First-principles data

Rh(C5H7O2)(CO)2 adsorbed on Rh(211) with 4.5 preadsorbed Si per nm², 1.78 nm² cell, acac: acetylacetonate; r2SCAN+rVV10//rev-vdW-DF2 (remark: the same calculation in rev-vdW-DF2 missed its lab check on clean surfaces; an adsorbed state may be short-lived; the slab's lower magnetic state isn't used); change in adsorption energy from the clean surface (positive if weaker) 0.44 eV
baddeleyite-type hafnium oxide, Si_Hf-Li_i pair, charge +1; r²SCAN (remark: such values missed their lab check, which had only other elements); initial-state Hf 4f binding-energy shift from the perfect crystal (one atom 3.2 Å from the defect's centre) 0.13 eV; initial-state Hf 4f binding-energy shift from the perfect crystal (one atom 3.3 Å from the defect's centre) 0.50 eV; initial-state Hf 4f binding-energy shift from the perfect crystal (one atom 3.4 Å from the defect's centre) 0.17 eV; initial-state Hf 4f binding-energy shift from the perfect crystal (one atom 3.5 Å from the defect's centre) 0.54 eV; initial-state Hf 4f binding-energy shift from the perfect crystal (one atom 3.6 Å from the defect's centre) 0.13 eV; initial-state Hf 4f binding-energy shift from the perfect crystal (one atom 3.8 Å from the defect's centre) 0.23 eV
one Cd atom on free-standing monolayer InSe with one Se vacancy in the upper face, where it lands from above; r2SCAN+rVV10; Bader charge of Cd 0.04 e; Hirshfeld moment of Cd 0.00 μB; net spin moment 0.0 μB; shortest Cd-Se distance 3.70 Å; shortest Cd-In distance 3.71 Å
the reaction AlH(CH3)2* → AlH(CH3)* + CH3* on Al-terminated RuAl(100) precovered with 1.9 chd per nm², 1.61 nm² cell, chd: 1,3-cyclohexadiene; harmonic transition-state theory on rev-vdW-DF2 (remark: this method missed its lab check on clean surfaces' barriers); log10 of the forward rate constant in s⁻¹ (200 °C) 2.9; log10 of the forward rate constant in s⁻¹ (300 °C) 4.7; log10 of the forward rate constant in s⁻¹ (400 °C) 6.0; log10 of the backward rate constant in s⁻¹ (300 °C, per site at unit coverages) 7.2; log10 of the reaction probability per collision from the gas (300 °C, if the layer doesn't block it) 0.0